Q: What does DD-RSH-CAM give for As(i) in tetragonal OSn?
A: The minimum As–Sn interatomic distance in charge state 0 is 2.41 Å and the minimum As–Sn interatomic distance in charge state -1 is 2.36 Å.